Task: estimate the r2SCAN+U+rVV10 result for Fe(H2PO4)2·2H2O (P21/c).
Answer: calculated bandgap energy 3.66 eV

Q: What does DFT-r2SCAN give for ScNaGe2O6 pyroxene?
A: The average vibrational frequency of the sodium atoms is 168 cm⁻¹, the average vibrational frequency of the scandium atoms is 293 cm⁻¹, the average vibrational frequency of the germanium atoms is 301 cm⁻¹ and the average vibrational frequency of the oxygen atoms is 463 cm⁻¹.

Q: What does r2SCAN+rVV10 give for the manganese palladium oxide MnPd2O6 (P-31m) (at a temperature of 600 K)?
A: The frequency ω at which the normalized cumulative κ_L of 100 nm grains reaches 50% is 139 cm⁻¹ and the frequency ω at which the normalized cumulative κ_L of 100 nm grains reaches 90% is 277 cm⁻¹.

Q: What does DFT-r2SCAN give for the strontium calcium gallium nitride SrCaGa2N2 (P4mm) (at a temperature of 300 K)?
A: The 100 × F_cubic/F_harmonic at classical thermal displacements is 18, the four-phonon scattering as a percentage of all scattering of heat-carrying phonons is 23 and the coherences' conductivity κ_C as a percentage of total lattice thermal conductivity is 5.

Task: estimate the r2SCAN + SOC result for conduction-band electrons in beryllium tin antimonide BeSnSb2 (I-42d) (remark: The undoped crystal's own electrons and holes change the coefficient by 10 μV/K or more up to 10¹⁹ per cm³ at 300 K, up to 10¹⁹ at 600 K and up to 10²⁰ at 900 K, and the second set's often at heavier doping and lower temperature too. Those values, of which some even have their sign reversed, hang on the gap, and on giving electrons and holes the same relaxation time. r2SCAN usually makes a gap too narrow. HSE06 gives these bands a gap of 0.37 eV).
Answer: maximum PF/τ at room temperature with a Seebeck coefficient of at least 100 μV/K in magnitude 5.1 ×10¹⁰ W/(m K² s), maximum PF/τ at 600 K with a Seebeck coefficient of at least 100 μV/K in magnitude 16 ×10¹⁰ W/(m K² s) and maximum PF/τ at 900 K with a Seebeck coefficient of at least 100 μV/K in magnitude 51 ×10¹⁰ W/(m K² s)

Task: estimate the DFT-r2SCAN result for the thulium nickel antimonide TmNiSb (F-43m) (at a temperature of 600 K).
Answer: phononic part of the thermal conductivity 5.1 W/m·K, monoisotopic lattice thermal conductivity 5.2 W/m·K, lattice thermal conductivity at a crystallite size of 100 nm 3.9 W/m·K, thermal diffusivity due to phonons 2.5 mm²/s, volumetric heat capacity at constant volume 2.02 MJ/(m³ K) and heat-capacity-weighted relative anharmonic linewidth (% of phonon frequency) 2.1

Task: estimate the r2SCAN+rVV10 result for NbSe3 (P21/m) (at 300 K).
Answer: frequency ω at which the normalized cumulative κ_L of 100 nm grains reaches 50% 59 cm⁻¹ and frequency ω at which the normalized cumulative κ_L of 100 nm grains reaches 90% 163 cm⁻¹

Task: estimate the DFT-r2SCAN result for the rubidium yttrium fluoride RbY3F10 (Fm-3m).
Answer: electron Fröhlich coupling constant 5.53, hole polaron coupling constant (Froehlich alpha) 14.9 and ⟨ħω_LO⟩ 52 meV

Q: What does r2SCAN+rVV10 give for the sodium cadmium antimonide NaCdSb (Pnma)?
A: The maximum phonon frequency is 170 cm⁻¹, the zone-center wavenumber ν_LO of the highest longitudinal mode is 170 cm⁻¹, the phonon band center is 105 cm⁻¹, the Debye temp. (from avg. phonon frequency) is 201 K, the width of the widest forbidden frequency range between phonon bands is 0 cm⁻¹ and the zero-point energy is 19.5 meV per atom.

Q: What does HSE06 + SOC give for hole transport in Sr2Zn3P2O14Te2 (P21/c) (remark: The holes are so heavy that they may hop rather than move in bands, which the calculation assumes)?
A: The absolute Seebeck coefficient S(T = 900 K) at doping level N = 1e+18 cm⁻³ is 781 μV/K, the absolute Seebeck coefficient S(T = 900 K) at doping level N = 1e+19 cm⁻³ is 582 μV/K, the absolute Seebeck coefficient S(T = 900 K) at doping level N = 1e+20 cm⁻³ is 383 μV/K and the absolute Seebeck coefficient S(T = 900 K) at doping level N = 1e+21 cm⁻³ is 177 μV/K.

Task: estimate the DFT-HSE06 result for Sc 2p3/2 in CsCl-type AgSc.
Answer: binding energy below the Fermi energy 398.00 eV

Q: What does DFT-r2SCAN give for La2SiO4Te (Pbcm) (at 300 K)?
A: The a-axis phonon thermal conductivity κ_ph is 2.7 W/m·K, the LTC along the b-axis is 2.8 W/m·K and the κ_L,c is 2.1 W/m·K.

Task: estimate the DFT-r2SCAN result for thulium pyrogermanate (P41212) (at a temperature of 300 K).
Answer: frequency at which the normalised accumulated lattice thermal conductivity reaches 50% 55 cm⁻¹ and frequency at which the normalised accumulated lattice thermal conductivity reaches 90% 97 cm⁻¹

Task: estimate the HSE06 + SOC result for electrons in Hf3SiO8 (P-43m).
Answer: absolute Seebeck coefficient S(T = 900 K) at doping level N = 1e+18 cm⁻³ -790 μV/K, absolute Seebeck coefficient S(T = 900 K) at doping level N = 1e+19 cm⁻³ -592 μV/K, absolute Seebeck coefficient S(T = 900 K) at doping level N = 1e+20 cm⁻³ -394 μV/K and absolute Seebeck coefficient S(T = 900 K) at doping level N = 1e+21 cm⁻³ -202 μV/K

Task: estimate the DFT-r2SCAN result for BaSb2B2O7 (R32).
Answer: phonon free energy F_ph(50 K) 83 meV per atom, phonon free energy F_ph(100 K) 81 meV per atom, phonon free energy F_ph(200 K) 70 meV per atom, phonon free energy F_ph(298 K) 53 meV per atom, phonon free energy F_ph(600 K) -31 meV per atom and phonon free energy F_ph(1000 K) -196 meV per atom

Task: estimate the DFT-r2SCAN result for the aluminum titanium nitride AlTiN2 (P4/mmm).
Answer: electron-phonon coupling strength 0.49, partial λ of the lowest three phonon branches relative to λ_tot 57 %, T_c 2.2 K, anisotropic superconducting transition temperature 19 K, McMillan superconducting critical temperature 2.6 K and Allen-Dynes superconducting critical temperature 2.6 K

Q: What does DFT-HSE06 give for MnLaGeO5 (P-1)?
A: The high-frequency dielectric constant is 4.10, the refractive index is 2.02, the birefringence is 0.184, the normal-incidence reflectance below the band gap is 0.115 and the α_el is 12.4 Å³ per formula unit.

Q: What does DFT-r2SCAN give for InNbB2O6 (Pmn21) (remark: has imaginary modes)?
A: The low-frequency dielectric constant is 21.5.

Task: estimate the r2SCAN+rVV10 result for Ba5P2O2 (Ima2) (at a temperature of 300 K).
Answer: 100 × F_cubic/F_harmonic at classical thermal displacements 20, four-phonon scattering as a percentage of all scattering of heat-carrying phonons 19 and coherences' conductivity κ_C as a percentage of total lattice thermal conductivity 36

Q: What does DFT-r2SCAN give for the lanthanum bismuth oxide La2Bi4O9 (C2) (remark: signs depend on the cell's orientation)?
A: The piezoelectric matrix element e34 (stress-charge form) is 0.71 C/m² and the piezoelectric matrix element e36 (stress-charge form) is 1.47 C/m².

Task: estimate the r2SCAN + SOC result for conduction-band electrons in stibiocolumbite (NbSbO4).
Answer: maximum power factor per unit relaxation time (PF/τ) at room temperature 13 ×10¹⁰ W/(m K² s), maximum power factor per unit relaxation time (PF/τ) at 600 K 18 ×10¹⁰ W/(m K² s) and maximum power factor per unit relaxation time (PF/τ) at 900 K 20 ×10¹⁰ W/(m K² s)

Task: estimate the r2SCAN+rVV10 and r2SCAN result for SrCaMgP2 (Cmc21).
Answer: phonon frequency ω of the mode with the highest Raman intensity 185 cm⁻¹, percent of the area under the Raman spectrum due to the strongest band 15, scattering efficiency of the most intense Raman band 190 ×10⁻⁹ per cm per sr, total Raman scattering efficiency S 1300 ×10⁻⁹ per cm per sr and isotropic average of the electronic dielectric tensor 7.09

Task: estimate the r2SCAN+U result for YFeO4 (I41/amd) (at 600 K).
Answer: median MFP of heat-carrying phonons 9.2 nm, median group speed of heat-conducting phonon modes 3.1 km/s and median lifetime of heat-carrying phonons 2.6 ps

Q: What does DFT-r2SCAN give for InCuTeS (Cc)?
A: The Frohlich parameter (hole) is 0.47 and the Fröhlich α for electrons is 0.14.